Calculated properties

* Li4NH in I41/a, -1% biaxial strain in the (100) plane: DFT (PBE) (remark: doubtful) directional harmonic mean hole mass ⟨1/m_h*⟩⁻¹ 2.307 mₑ
* rubidium hexafluorostannate in P-3, trigonal, +3.6% shear deformation between [0001] and [1-100]: DFT-LDA (remark: doubtful) directional harmonic mean hole mass ⟨1/m_h*⟩⁻¹ 5.944 mₑ
* InSc2AlN4 in P-4m2, tetragonal: DFT (PBE) (remark: doubtful) directional harmonic mean hole mass ⟨1/m_h*⟩⁻¹ 6.748 mₑ
* Ge11Si in P3m1: DFT-LDA directional harmonic mean hole mass ⟨1/m_h*⟩⁻¹ 0.063 mₑ
* Al3PAsSb in P3m1, trigonal: r2SCAN meta-GGA directional harmonic mean hole mass ⟨1/m_h*⟩⁻¹ 0.266 mₑ, G_VRH 41.54 GPa, polycrystalline Young's modulus (Hill) 104.3 GPa, C11 132.5 GPa, C12 42.11 GPa
* YInGa2O6 in P-3m1, +3% biaxial strain in the (0001) plane: LAK directional harmonic mean hole mass ⟨1/m_h*⟩⁻¹ 2.101 mₑ
* rock-salt barium oxide in Fm-3m, cubic: DFT-LDA directional harmonic mean hole mass ⟨1/m_h*⟩⁻¹ 0.916 mₑ
* Al3PAs2 in P3m1, trigonal, biaxial ε_∥ = +1.5%, (11-20) plane: revTPSS directional harmonic mean hole mass ⟨1/m_h*⟩⁻¹ 0.302 mₑ